Calculated properties

C2Ge3Si3Sn2 in P1, No. 1, Ga substitutional on Sn (GaSn) (site 1 of 2), 1/6 substitution by r2SCAN meta-GGA => cell parameter a 3.638 Å, unit-cell parameter b 5.390 Å, lattice constant c 9.898 Å, ⟨dNN⟩ (dopant site, 2-fold coordination) 2.083 Å, relative variation of the volume per atom -1.968 %